{"compound": "perovskite NdScO3 (100)/tetragonal CuInS2 (110) interface", "method": "r2SCAN+rVV10", "work of separation W_sep [J m-2]": 1.10, "minimum interfacial distance [Å]": 2.16, "interfacial dipole [eV]": -0.740}
{"compound": "W (110) on a corundum-structured In2O3 (0001) substrate", "method": "r2SCAN+rVV10", "remark": "this method failed a lab check: a work of adhesion's change between two substrates", "work of separation W_sep [J m-2]": 2.21, "interfacial work of adhesion (bounded above by 2γ of the metal) [J m-2]": 2.21, "contact angle [deg]": 116}
{"compound": "fcc Cu (110)/monoclinic MgMoO4 (010) interface", "method": "r2SCAN+rVV10", "remark": "this method failed a lab check: work of separation", "work of separation W_sep [J m-2]": 0.467}
{"compound": "L12 HfIr3 (110)/cubic ScPtSb (110) interface", "method": "r2SCAN+rVV10", "remark": "this method failed a lab check: work of separation", "work of separation W_sep [J m-2]": 3.49}
{"compound": "trigonal Sc2C (0001)/hexagonal NbN (10-10) interface", "method": "r2SCAN+rVV10", "work of separation W_sep [J m-2]": 3.67, "minimum interfacial distance [Å]": 2.14, "work function of the film minus that of the substrate [eV]": -1.39}
{"compound": "P63/m Ti3Se4(10-10) on P63/mmc Ru(0001)", "method": "r2SCAN+rVV10", "work of separation W_sep [J m-2]": 2.21, "minimum interfacial distance [Å]": 2.43, "work function of the film minus that of the substrate [eV]": -1.51}
{"compound": "Fm-3m Al(111) on Pna21 BeSiN2(010)", "method": "r2SCAN+rVV10", "remark": "this method failed a lab check: work of separation", "work of separation W_sep [J m-2]": 1.71}
{"compound": "hexagonal ZnO (0001)B/trigonal HfSe2 (0001) interface, coincidence cell 2", "method": "r2SCAN+rVV10", "work of separation W_sep [J m-2]": 0.627, "minimum interfacial distance [Å]": 2.39}
{"compound": "rhombohedral Th3N4 (01-15)/hexagonal CdSe (10-10) interface", "method": "r2SCAN+rVV10", "work of separation W_sep [J m-2]": 0.896, "minimum interfacial distance [Å]": 2.18, "interfacial dipole [eV]": -1.30}
{"compound": "orthorhombic Gd3GaO6 (110)/orthorhombic GeS (100) interface, coincidence cell 2", "method": "r2SCAN+rVV10", "work of separation W_sep [J m-2]": 0.668, "minimum interfacial distance [Å]": 1.99, "interfacial dipole [eV]": -1.61}
{"compound": "Cr(110) on CaZrO3(001) (orthorhombic perovskite structure)", "method": "r2SCAN+rVV10", "remark": "this method failed a lab check: a work of adhesion's change between two substrates", "work of separation W_sep [J m-2]": 2.00, "interfacial work of adhesion (bounded above by 2γ of the metal) [J m-2]": 2.00, "contact angle [deg]": 111}
{"compound": "I41/amd MoB(001) on I-4 ZnIn2Te4(100)", "method": "r2SCAN+rVV10", "remark": "this method failed a lab check: work of separation", "work of separation W_sep [J m-2]": 1.15}
{"compound": "tetragonal TiAl3 (101)/rhombohedral GeTe (11-20) interface", "method": "r2SCAN+rVV10", "remark": "this method failed a lab check: work of separation", "work of separation W_sep [J m-2]": 2.11}
{"compound": "tetragonal Sn (110)/cubic HfC (100) interface", "method": "r2SCAN+rVV10", "work of separation W_sep [J m-2]": 1.48, "minimum interfacial distance [Å]": 2.31, "work function of the film minus that of the substrate [eV]": 0.291}
{"compound": "half-Heusler LiAlSi (100)/cubic CaSe (100) interface", "method": "r2SCAN+rVV10", "work of separation W_sep [J m-2]": 1.25, "minimum interfacial distance [Å]": 2.48, "interfacial dipole [eV]": 1.32}
{"compound": "CoAl(110) on ZrN(110) (rock salt structure)", "method": "r2SCAN+rVV10", "work of separation W_sep [J m-2]": 3.16, "interfacial work of adhesion (bounded above by 2γ of the metal) [J m-2]": 3.16, "contact angle [deg]": 79.6, "vertical distance across the interface [Å]": 2.18}
{"compound": "orthorhombic SrZnO2 (001)/aragonite-type LaBO3 (011) interface", "method": "r2SCAN+rVV10", "work of separation W_sep [J m-2]": 1.21, "minimum interfacial distance [Å]": 2.26, "interfacial dipole [eV]": 1.94}
{"compound": "Pm-3m LaCd(111) on Pbcn BiVO4(010)", "method": "r2SCAN+rVV10", "remark": "this method failed a lab check: work of separation", "work of separation W_sep [J m-2]": 1.74}
{"compound": "tetragonal CdSiAs2 (101)/cubic InP (110) interface", "method": "r2SCAN+rVV10", "work of separation W_sep [J m-2]": 0.769, "minimum interfacial distance [Å]": 2.41, "interfacial dipole [eV]": -0.0151}
{"compound": "orthorhombic Pd2B (101)/fcc Cu (111) interface, coincidence cell 4", "method": "r2SCAN+rVV10", "work of separation W_sep [J m-2]": 3.01, "minimum interfacial distance [Å]": 2.09, "work function of the film minus that of the substrate [eV]": 0.262}
{"compound": "Fm-3m Rh(100) on P4/nmm SnO(001)", "method": "r2SCAN+rVV10", "remark": "this method failed a lab check: work of separation", "work of separation W_sep [J m-2]": 2.70}
{"compound": "fcc Ni (100)/orthorhombic MoO3 (100) interface", "method": "r2SCAN+rVV10", "remark": "this method failed a lab check: work of separation", "work of separation W_sep [J m-2]": 1.53}
{"compound": "Ni (111) on a MoN-terminated MoN (11−20) substrate", "method": "r2SCAN+rVV10", "work of separation W_sep [J m-2]": 3.61, "interfacial work of adhesion (bounded above by 2γ of the metal) [J m-2]": 3.61, "contact angle [deg]": 62.6, "vertical distance across the interface [Å]": 1.87}
{"compound": "tetragonal Sn (101)/trigonal PtSe2 (0001) interface, coincidence cell 2", "method": "r2SCAN+rVV10", "work of separation W_sep [J m-2]": 0.534, "minimum interfacial distance [Å]": 2.98, "work function of the film minus that of the substrate [eV]": -0.539}